First-principles data

According to r²SCAN, Rh4SnAs3 [Imm2] has a states at Fermi level with spin-orbit coupling of 0.36 per eV per atom.
At the r²SCAN level, Pd5Te [C2/m] shows a states at Fermi level with spin-orbit coupling of 0.68 per eV per atom.
According to r²SCAN, NaCuZrTeSe2 [Cmcm] has a states at Fermi level with spin-orbit coupling of 0.07 per eV per atom.
According to r²SCAN, MnCu2Au2 [C2/m] has a states at Fermi level with spin-orbit coupling of 0.30 per eV per atom.
According to r²SCAN, HfCrB4 [Pbam] has a states at Fermi level with spin-orbit coupling of 0.26 per eV per atom and a cohesive energy with spin-orbit coupling of 6.40 eV/atom.
At the r²SCAN level, Mg8Ir2Ga [C2/m] shows a states at Fermi level with spin-orbit coupling of 0.30 per eV per atom.
At the r2SCAN+rVV10 level, Ba5PI5 [C2/m] shows a states at Fermi level with spin-orbit coupling of 0.44 per eV per atom.
At the r²SCAN level, MnFeIrGa [F-43m] shows a states at Fermi level with spin-orbit coupling of 0.47 per eV per atom.
According to r2SCAN+rVV10, SnAs2 [Pa-3] has a states at Fermi level with spin-orbit coupling of 0.29 per eV per atom.
According to r²SCAN, Zr4Ir2In5 [P2/m] has a states at Fermi level with spin-orbit coupling of 0.37 per eV per atom.
According to r²SCAN, FeNi6Sn [P-6m2] has a states at Fermi level with spin-orbit coupling of 0.82 per eV per atom.
According to r2SCAN+rVV10, Ba2Sn2Bi [Cmmm] has a states at Fermi level with spin-orbit coupling of 0.34 per eV per atom.